DFT results

According to r2SCAN, orthorhombic CaLa₂PdPt₂Sn₃ (Amm2, No. 38) has a Pt-site Vzz of 42.7 ×10²¹ V/m² and an asymmetry parameter of the electric field gradient at Pt of 0.09.
At the r2SCAN level, monoclinic Cd₅ZnO₆ (C2/m, No. 12) shows a u_rms(O) along a at 298 K of 0.091 Å, an rms displacement u_rms of O along [010] at T = 298 K of 0.091 Å and a u_rms,∥c(O, 298 K) of 0.092 Å.